DFT results

At the PBEsol+U level, the (001) face of V₂MoO₆ (space group P4₂/mnm) (16.5-Å-thick slab) shows a total magnetic moment per atom of 0.4 Bohr magnetons per atom.
At the LDA level, Cr₃Au₅ (space group Cmmm) (remark: not the ground state) shows a total magnetic moment per atom of 1.5 Bohr magnetons per atom.